Relaxed structures from a DFT study of C on Si's site near the interface of nitrided SiO2 on the polar faces of 4H-SiC

They can include metastable forms and reference structures, such as a clean host or a free molecule. Learned potentials proposed many of the starting structures, and made any amorphous part.

A periodic cell (C167H6N26O124Si243, charge -2), relaxed in HSE06:
566
Lattice="10.6704 11.089 0 -11.524 11.089 0 -0.4669 -0.38 26.8402" pbc="T T T"
C -3.539 11.742 0.6
C 7.568 11.76 0.573
C 3.261 7.282 0.718
C 0.189 7.935 0.71
C 1.599 13.147 0.742
C 2.843 18.416 0.729
C -0.954 2.883 0.843
C -4.774 6.523 0.78
N 8.019 8.659 0.797
C -9.476 13.158 0.753
C -1.407 14.021 0.815
C -5.27 17.53 0.762
C 1.202 5.049 0.903
N -2.721 8.773 0.934
N -5.667 9.57 0.931
N 5.308 9.579 0.896
N -0.562 10.965 0.938
C 0.814 16.153 0.863
N -1.852 5.802 1.043
N 2.414 10.249 0.979
N -8.539 10.345 1.006
N -6.485 12.488 0.979
N 4.574 12.469 0.959
N -4.426 14.69 1.002
N 6.674 14.69 1.005
N -7.355 15.354 1.01
N 3.777 15.379 1.003
N -2.328 16.939 0.989
Si -0.576 17.572 1.125
Si 7.065 9.922 1.231
C -0.185 19.563 1.176
N -0.851 21.986 1.163
Si -6.079 7.866 1.338
Si 5.019 7.851 1.283
Si -1.053 9.283 1.332
Si -3.982 9.993 1.323
Si -1.798 12.224 1.346
Si -3.054 7.062 1.433
Si 1.979 8.547 1.354
Si -9.062 8.682 1.37
Si -6.897 10.796 1.434
Si 4.108 10.757 1.394
Si 1.137 11.417 1.397
Si 9.328 12.127 1.38
Si -4.818 13.006 1.39
Si 6.263 12.969 1.373
Si -7.754 13.678 1.408
Si 3.333 13.685 1.388
Si 0.33 14.457 1.432
Si -2.737 15.285 1.43
Si 2.506 16.62 1.444
Si -3.558 18.183 1.355
Si 0.768 3.318 1.461
Si -2.318 4.104 1.465
Si 2.938 5.511 1.453
Si -0.167 6.239 1.498
Si -9.863 11.442 1.453
Si -5.7 15.845 1.452
Si 5.417 15.862 1.462
C -0.923 20.588 1.725
C -6.087 7.783 3.244
C 4.99 7.776 3.21
C -0.966 9.239 3.241
C -3.95 10.027 3.239
C 7.102 10.042 3.201
C -1.837 12.228 3.245
C -0.536 17.412 3.219
C -1.406 20.416 3.164
C 0.754 3.331 3.327
C -2.262 4.085 3.331
C 2.883 5.564 3.322
C -0.119 6.285 3.348
C -3.113 7.054 3.307
C 1.988 8.498 3.252
C 4.122 10.746 3.282
C -6.91 10.75 3.318
C -9.889 11.49 3.331
C 1.144 11.478 3.283
C 9.253 12.231 3.265
C 6.281 12.949 3.267
C -4.791 12.953 3.281
C -7.793 13.685 3.303
C 3.283 13.691 3.283
C 0.317 14.437 3.301
C -2.683 15.194 3.304
C -5.664 15.919 3.323
C 5.434 15.924 3.328
C 2.462 16.668 3.311
C -3.548 18.153 3.272
C 1.632 19.625 3.283
Si 6.71 8.305 3.842
Si 8.803 10.498 3.841
Si -1.812 18.642 3.808
Si 0.312 1.6 3.916
Si 2.463 3.83 3.937
Si -0.546 4.557 3.944
Si -3.537 5.328 3.941
Si 4.592 6.07 3.912
Si 1.594 6.788 3.925
Si -1.403 7.538 3.926
Si -4.387 8.298 3.894
Si -7.357 9.022 3.917
Si 3.714 9.009 3.871
Si 0.726 9.745 3.893
Si -2.246 10.494 3.875
Si -5.216 11.243 3.924
Si 5.842 11.229 3.887
Si 2.854 11.971 3.911
Si -0.127 12.718 3.897
Si 7.976 13.441 3.912
Si -3.098 13.47 3.902
Si -6.078 14.19 3.922
Si 4.998 14.183 3.91
Si 2.021 14.937 3.913
Si -0.964 15.72 3.872
Si -3.952 16.442 3.912
Si 4.155 17.161 3.922
Si 1.145 17.902 3.869
Si 0.332 20.841 3.909
Si -8.197 11.97 3.95
C -1.827 18.654 5.745
C 0.306 1.612 5.807
C 2.454 3.838 5.822
C -0.544 4.571 5.824
C -3.536 5.329 5.823
C 4.584 6.069 5.805
C 1.591 6.795 5.816
C -1.404 7.541 5.813
C -4.391 8.287 5.8
C 6.693 8.291 5.77
C -7.363 9.018 5.819
C 3.711 9.009 5.785
C 0.731 9.743 5.791
C -2.25 10.487 5.779
C 8.836 10.485 5.759
C -5.227 11.238 5.821
C 5.845 11.235 5.796
C -8.212 11.973 5.836
C 2.861 11.973 5.806
C -0.124 12.71 5.791
C 7.984 13.445 5.806
C -3.1 13.454 5.799
C -6.08 14.191 5.812
C 5.006 14.19 5.803
C 2.022 14.935 5.803
C -0.969 15.681 5.782
C -3.96 16.425 5.804
C 4.159 17.162 5.811
C 1.166 17.896 5.787
C 0.311 20.838 5.802
Si 0.742 3.338 6.421
Si -2.262 4.085 6.416
Si 2.885 5.569 6.421
Si -0.123 6.307 6.419
Si -3.112 7.052 6.432
Si -6.092 7.789 6.436
Si 5.002 7.792 6.413
Si 2.013 8.519 6.427
Si -0.972 9.263 6.422
Si -3.955 10.004 6.425
Si 7.129 10.002 6.399
Si -6.936 10.738 6.442
Si 4.141 10.736 6.413
Si -9.93 11.467 6.413
Si 1.155 11.471 6.402
Si -1.827 12.212 6.399
Si 9.264 12.198 6.396
Si -4.8 12.963 6.429
Si 6.278 12.952 6.421
Si -7.781 13.7 6.431
Si 3.298 13.701 6.411
Si 0.306 14.447 6.395
Si -2.677 15.194 6.391
Si -5.658 15.926 6.42
Si 5.426 15.918 6.427
Si 2.445 16.668 6.404
Si -0.553 17.417 6.373
Si -3.532 18.157 6.385
Si 1.591 19.607 6.422
Si -1.404 20.353 6.397
C -1.406 1.108 8.28
C 0.741 3.342 8.305
C -2.267 4.093 8.291
C -5.246 4.827 8.319
C 2.883 5.569 8.303
C -0.129 6.313 8.298
C -3.11 7.048 8.326
C -6.096 7.781 8.328
C 4.996 7.785 8.312
C -9.085 8.518 8.328
C 2.009 8.517 8.329
C -0.973 9.265 8.318
C -3.962 9.999 8.32
C 7.128 10.001 8.302
C -6.946 10.735 8.336
C 4.139 10.733 8.316
C -9.933 11.461 8.295
C 1.158 11.461 8.286
C -1.83 12.2 8.282
C -4.809 12.961 8.321
C 6.28 12.957 8.315
C -7.782 13.703 8.309
C 3.307 13.701 8.294
C 0.31 14.437 8.287
C -2.69 15.189 8.275
C -5.669 15.92 8.315
C 2.453 16.661 8.292
C -0.558 17.412 8.27
C -3.535 18.145 8.298
C -1.402 20.357 8.302
Si -1.002 2.84 8.867
Si -3.965 3.596 8.937
Si 1.17 5.101 8.892
Si -1.824 5.807 8.937
Si -2.679 8.776 8.946
Si 5.423 9.501 8.941
Si -11.637 10.987 8.931
Si -0.54 10.991 8.935
Si -3.531 11.726 8.938
Si 7.561 11.721 8.93
Si -6.518 12.464 8.948
Si 4.57 12.461 8.936
Si -9.482 13.173 8.893
Si 1.608 13.177 8.879
Si -1.428 13.938 8.858
Si -4.383 14.694 8.932
Si 3.717 15.424 8.943
Si 0.736 16.198 8.873
Si -2.25 16.906 8.914
Si -5.242 17.646 8.932
Si -0.132 19.118 8.939
Si -3.108 19.868 8.927
Si -4.82 6.549 8.95
Si -7.806 7.284 8.955
Si 3.294 7.286 8.955
Si 0.297 8.026 8.954
Si -5.669 9.499 8.957
Si -8.661 10.24 8.958
Si 2.431 10.242 8.953
Si -7.371 15.426 8.951
C -1.01 2.838 10.717
C 1.62 13.162 10.743
C -1.437 13.93 10.71
C 0.74 16.204 10.741
C -3.957 3.601 10.834
C 1.169 5.113 10.754
C -1.822 5.803 10.84
C -4.819 6.547 10.847
C -2.679 8.782 10.84
C 5.415 9.488 10.845
C -11.63 10.997 10.839
C -0.534 10.997 10.842
C -3.532 11.727 10.836
C 7.563 11.726 10.831
C -6.527 12.461 10.843
C 4.566 12.459 10.834
C -9.474 13.161 10.754
C -4.382 14.694 10.83
C -2.249 16.897 10.824
C -5.245 17.641 10.835
C -3.107 19.874 10.826
C -7.814 7.274 10.864
C 3.282 7.275 10.865
C 0.281 8.021 10.865
C -5.679 9.486 10.857
C -8.67 10.233 10.87
C 2.423 10.233 10.867
C -7.373 15.425 10.861
C 3.721 15.422 10.855
C -0.145 19.112 10.854
Si 0.734 3.338 11.14
Si 0.307 14.431 11.131
Si -1.387 1.147 11.431
Si -2.23 4.066 11.436
Si -3.104 7.05 11.436
Si 7.121 10.003 11.445
Si -1.813 12.24 11.432
Si -4.819 12.969 11.438
Si 6.274 12.965 11.435
Si -2.655 15.161 11.428
Si -3.53 18.143 11.423
Si -5.232 4.824 11.477
Si 2.847 5.547 11.488
Si -0.118 6.28 11.488
Si -6.109 7.753 11.494
Si 4.989 7.756 11.487
Si -9.112 8.499 11.48
Si 1.987 8.5 11.484
Si -0.977 9.286 11.475
Si -3.974 10.004 11.454
Si -6.954 10.73 11.461
Si 4.14 10.729 11.456
Si -9.932 11.488 11.499
Si 1.164 11.49 11.496
Si -7.816 13.695 11.461
Si 3.278 13.694 11.454
Si -5.655 15.918 11.473
Si 2.418 16.634 11.481
Si -0.547 17.371 11.474
Si -1.404 20.374 11.465
C 0.733 3.332 12.864
C 0.308 14.422 12.857
C -1.37 1.174 13.332
C -3.098 7.061 13.3
C -3.986 10.013 13.341
C 7.109 10.012 13.333
C 4.135 10.713 13.348
C -1.796 12.266 13.333
C -4.838 12.978 13.309
C 6.256 12.975 13.306
C -2.619 15.143 13.35
C -3.524 18.152 13.289
C -2.194 4.05 13.355
C -5.193 4.832 13.395
C 2.821 5.505 13.425
C -0.129 6.254 13.444
C -6.129 7.721 13.417
C 4.968 7.722 13.414
C -9.13 8.487 13.367
C 1.966 8.487 13.372
C -0.986 9.317 13.385
C -6.96 10.714 13.352
C -7.837 13.705 13.37
C 3.26 13.704 13.365
C -5.618 15.924 13.391
C 2.396 16.593 13.421
C -0.556 17.344 13.43
C -1.412 20.406 13.377
C -9.933 11.509 13.489
C 1.163 11.51 13.487
Si 0.358 1.843 13.886
Si -2.692 2.358 13.92
Si 2.209 3.739 13.878
Si -0.374 4.384 13.892
Si -3.433 5.333 13.918
Si -7.414 8.984 13.923
Si 3.682 8.984 13.926
Si -2.294 10.56 13.941
Si 8.801 10.556 13.935
Si -5.268 11.254 13.939
Si 5.826 11.251 13.935
Si -0.068 12.935 13.882
Si -3.116 13.452 13.921
Si 1.783 14.828 13.873
Si -0.8 15.476 13.883
Si -3.858 16.426 13.911
Si -1.845 18.676 13.942
Si 4.548 5.961 14.05
Si -1.42 7.585 13.952
Si -4.398 8.267 13.966
Si 6.701 8.266 13.958
Si -8.191 11.98 13.999
Si 2.905 11.98 13.995
Si -6.103 14.218 13.983
Si 4.992 14.216 13.984
Si -6.549 5.96 14.053
Si 1.565 6.736 14.082
Si -10.379 9.745 14.059
Si 0.716 9.748 14.062
Si 1.137 17.823 14.069
C 0.734 3.302 15.177
C 0.308 14.394 15.17
H -4.382 8.264 15.446
H 6.719 8.261 15.439
O -3.137 5.455 15.531
O -7.614 8.939 15.546
O 3.481 8.941 15.55
O -3.565 16.552 15.523
O -2.714 2.188 15.56
O -2.548 10.746 15.576
O 8.545 10.739 15.57
O -7.887 12.057 15.623
O 3.207 12.057 15.62
O -3.138 13.283 15.562
O 4.527 5.66 15.688
N -1.593 7.779 15.665
N -5.225 11.503 15.682
N 5.868 11.499 15.679
N -6.157 14.187 15.744
N 4.941 14.186 15.747
O 4.112 16.751 15.694
N -2.015 18.874 15.655
N 0.73 9.432 15.809
N 1.198 17.883 15.847
N 0.311 20.517 15.805
N 1.629 6.802 15.865
Si -3.606 11.848 16.187
Si 7.488 11.841 16.181
H 0.718 3.273 16.265
Si -8.971 8.433 16.273
Si 2.123 8.446 16.285
Si 4.623 12.55 16.283
Si -6.471 12.551 16.282
H 0.292 14.366 16.258
Si -2.107 6.322 16.423
Si -2.535 17.42 16.414
O -0.736 5.449 16.693
Si -0.621 8.777 16.689
Si -6.523 15.572 16.723
Si 4.579 15.572 16.73
O -1.17 16.538 16.682
Si -1.041 19.867 16.685
Si 0.607 6.263 17.178
Si 0.179 17.346 17.161
O -4.971 5.158 17.699
O -2.875 6.762 17.744
O 0.024 7.688 17.718
O -5.4 16.258 17.671
O -3.307 17.876 17.728
O -0.403 18.769 17.709
O -8.519 8.411 17.802
O 2.564 8.463 17.817
O -1.327 9.69 17.821
O 7.477 11.943 17.761
O -3.62 11.951 17.767
O -7.593 15.004 17.847
O 3.498 15.005 17.844
O -1.729 20.792 17.817
O -6.62 12.593 17.898
O 4.464 12.593 17.898
Si -4.223 6.334 18.51
Si -4.639 17.409 18.501
O 1.141 5.657 18.608
O 0.728 16.733 18.58
O 5.966 7.636 18.712
O -5.15 7.654 18.66
O 0.27 0.663 18.849
O -0.139 11.725 18.819
Si -7.521 13.654 18.759
Si 3.565 13.657 18.757
O -9.004 13.053 18.963
O 2.08 13.063 18.97
Si -1.083 10.462 19.215
Si -1.512 21.557 19.219
Si -8.647 8.833 19.338
O -5.067 10.311 19.304
O 6.02 10.309 19.296
Si 7.184 11.444 19.259
Si -3.907 11.451 19.267
Si 2.46 8.851 19.365
O -9.047 10.397 19.353
O 2.079 10.42 19.431
Si -9.804 11.812 19.574
Si 1.284 11.823 19.59
Si -5.573 8.811 19.714
Si 5.535 8.812 19.741
O -2.524 10.825 19.77
O 8.56 10.806 19.763
O -3.664 5.8 19.92
O -4.061 16.789 19.86
Si 0.665 6.369 20.032
O 3.944 8.743 19.974
O -7.162 8.761 19.959
Si 0.258 17.428 20.013
O -0.972 6.199 20.123
O 1.421 7.826 20.082
O -4.117 12.784 20.146
O 6.977 12.786 20.126
O -1.375 17.232 20.115
O 0.989 18.901 20.066
O -6.896 13.837 20.227
O 4.184 13.845 20.226
O -0.381 9.81 20.558
O -0.812 20.903 20.562
Si -2.307 5.488 20.747
Si -2.723 16.542 20.737
O -2.188 3.859 20.825
O -2.594 14.917 20.901
O -4.891 8.398 21.107
O 6.219 8.451 21.145
O -10.085 11.929 21.175
O 0.939 11.967 21.177
Si -3.195 2.681 21.323
O 1.162 5.658 21.4
Si -3.615 13.739 21.368
O 0.799 16.715 21.361
Si 4.696 13.672 21.749
Si -10.9 10.672 21.837
Si 0.188 10.671 21.841
Si -6.403 13.66 21.757
O -4.985 14.43 21.907
O 6.108 14.46 21.867
O -3.509 10.34 22.137
O -3.04 17.213 22.149
O -2.553 6.061 22.225
O 7.616 10.397 22.164
O -6.079 12.13 22.192
O 5.031 12.145 22.179
O -2.478 1.823 22.491
Si -4.519 9.137 22.478
Si 6.616 9.188 22.512
O -2.919 12.839 22.522
O -7.557 14.169 22.743
O -0.582 0.085 22.754
O -9.886 9.889 22.822
O 1.264 9.925 22.79
O -1.034 11.077 22.787
O 3.563 14.169 22.764
Si 1.267 5.742 23.01
Si -2.596 11.328 23.02
Si 8.531 11.413 23.012
Si 0.811 16.803 22.978
O -5.824 9.745 23.195
O 5.329 9.798 23.259
O -3.805 8.083 23.423
O 7.33 8.125 23.439
O 1.804 4.313 23.499
Si -3.389 6.539 23.504
O 2.316 6.872 23.47
Si -6.273 11.25 23.539
O 1.415 15.413 23.497
Si -3.85 17.651 23.457
O 1.775 17.986 23.495
Si 4.874 11.308 23.561
O -5.2 16.775 23.632
O -0.628 17.033 23.635
O -4.709 5.63 23.71
O -0.114 6.072 23.768
O -7.838 11.263 23.833
O 3.31 11.284 23.873
Si 3.158 3.627 24.022
Si 2.743 14.706 24.041
Si -9.097 10.33 24.176
Si 2.048 10.337 24.16
O -6.575 7.254 24.573
O -2.971 10.944 24.564
O 8.196 11.091 24.571
O 4.144 4.667 24.749
O 4.56 7.291 24.686
O -2.936 17.5 24.738
Si -5.845 5.831 24.835
Si 5.259 5.833 24.83
O -2.469 6.501 24.809
Si -8.158 7.49 24.793
Si 2.972 7.487 24.807
O -5.435 11.789 24.828
O 5.729 11.931 24.8
O 3.752 15.717 24.796
O -8.546 9.033 24.931
O 2.556 9.022 24.907
Si -1.506 16.853 25.001
Si -0.987 6.016 25.133
O -8.884 13.595 25.062
O 2.175 13.59 25.058
O -10.019 11.206 25.157
O 1.115 11.172 25.158
O -1.737 15.275 25.191
O -0.041 2.147 25.25
O -0.52 13.074 25.255
O -2.811 2.334 25.38
O -3.309 13.258 25.385
O -1.131 4.44 25.512
Si -3.97 11.785 25.556
Si 7.188 11.919 25.557
Si 1.433 1.635 25.72
Si 0.987 12.688 25.717
Si -1.85 13.825 25.821
Si -1.357 2.875 25.872
O 2.511 6.697 26.149
O -5.046 5.921 26.225
O -0.326 7.122 26.154
O -5.476 16.885 26.216
O 2.147 17.804 26.165
O -0.855 17.526 26.27
H 0.457 15.714 26.617
H 0.777 4.674 26.655
